First-principles data

- YbGd2In3 (P-3m1): PBEsol+SOC (remark: doubtful: the cell and its end members may not have kept one structure) enthalpy of mixing ΔH_mix from the Pm-3m end members YbIn and GdIn 3.876 meV per atom